Compound  Space group  System  Theory  Result
tetragonal Nb1 O6 V2  P4₂/mnm  -  r2SCAN meta-GGA  ρ 5.088 g/cm³; ⟨dNN⟩ 1.946 Å; lattice parameter a 4.600 Å; lattice parameter c 8.970 Å; mean V-site bond distance (CN = 6) 1.961 Å
trigonal As1 Cl1 Cu2  P3m1  at 1.5 GPa  PBEsol+D3(BJ)  V/N 15.4 Å^3/atom